Computed values

Crystal & Space group & Case & Functional & Remark & Result \\
\hline
Y3CuO5 & P21/m & - & PET-MAD, harmonic, on a structure that the potential relaxed and DFT didn't & - & lowest zone-center optical phonon frequency (MLIP, imaginary shown as negative) 13 cm-1; ω$_{max}$(Γ) (MLIP, no LO-TO splitting) 732 cm-1; minimum phonon frequency over cell-doubling q-points with a machine-learned interatomic potential (negative values denote imaginary frequencies) 6 cm-1; most negative phonon frequency (MLIP, 0 if no imaginary modes) 0 cm-1; upper limit of the phonon spectrum predicted by an ML potential 732 cm-1; mean phonon frequency ⟨ω⟩ (MLIP) 309 cm-1 \\
orthorhombic Zr$_{3}$Se$_{5}$ & Cmc2$_{1}$ & - & r2SCAN+rVV10 & - & V/N 24.1 Å³/atom \\
triclinic Fe$_{16}$Al$_{6}$GeO$_{32}$ & P1 & - & HSE06 hybrid DFT & - & calculated min. direct gap 1.10 eV \\
triclinic TiW$_{2}$O$_{7}$ & P-1 & - & r2SCAN+U+rVV10 & the magnetic order is undecided & magnetization M 0.20 μB/atom \\
cubic Ba$_{2}$HF$_{3}$ & Pn-3m & - & r2SCAN meta-GGA & - & formation energy per atom -3.29 eV atom⁻¹ \\
rhombohedral Ti$_{2}$MoFe$_{6}$ & R-3m & (01-15) facet & r2SCAN meta-GGA & - & surface formation energy 2.69 J/m^2 \\
orthorhombic Fe$_{2}$Au$_{5}$As$_{3}$ & Cmc2$_{1}$ & - & r2SCAN+rVV10 & - & crystal density 12.27 g cm⁻³; formation energy with respect to competing phases 215 meV atom⁻¹; cohesion energy 3.67 eV atom⁻¹; density of states at the Fermi level 0.34 per eV per atom \\
tetragonal NiPtCu & I4mm & double counting: fixed, bands: r2scan, kelvin: 600 & r2SCAN+DMFT at 600 K with a fixed double counting, paramagnetic & - & band gap of the paramagnetic state from DMFT 0.0 eV; largest persistent on-site moment along one axis in the paramagnetic DMFT solution 0.32 μ_B; maximum instantaneous local moment along a single axis (DMFT) 1.01 μ_B \\
orthorhombic Sc$_{3}$RhB$_{2}$ & Pbcm & - & r2SCAN meta-GGA & - & magnetization M 0.00 μB/atom \\
MgSc2NbO5N & P1 & (011) surface & r2SCAN meta-GGA & - & surface formation energy 1.51 J/m^2 \\
wurtzite indium monobismuthide & - & start: HSE06 & G₀W₀@HSE06 with spin-orbit coupling & - & classification margin from one-shot GW 0.60 eV; E$_{inv}$ (G0W0, negative for inverted bands) -0.60 eV; lasting inversion energy E$_{inv}$ at the G_0W_0 level -0.60 eV \\
monoclinic LiMgGaAlPbBi & Pm & - & r2SCAN meta-GGA & - & V/N 24.3 Å³/atom \\